Simulation summary

compound & case & functional & remark & quadrupole coupling C_Q of ¹¹⁵In [MHz] \\
\hline
amorphous InGaZnO4 (cooled at 3 K/ps) & In atom (bonded to 7 O; to 6 O without the defect; 3.65 Å from the defect) at an O vacancy (charge 0; the missing O was bonded to 2 Ga and 1 Zn; nearest metals Ga at 1.4 Å, Zn at 1.4 Å, Ga at 2.1 Å, Zn at 3.5 Å and Zn at 3.6 Å) & HSE06 on r²SCAN geometries & such values missed their lab check, which had only other elements; a learned potential made the glass & -77 \\